First-principles data

BaGeSb [No. 187] | r²SCAN+rVV10 | mean interband ε2 from 800 to 2500 nm: 12
ThCoC2 [Amm2] | DFT (r2SCAN) | mean interband ε2 from 800 to 2500 nm: 13
Pt4B [No. 166] | DFT (r2SCAN) | mean interband ε2 from 800 to 2500 nm: 52
YSc2MgO [No. 123] | DFT (r2SCAN) | mean interband ε2 from 800 to 2500 nm: 22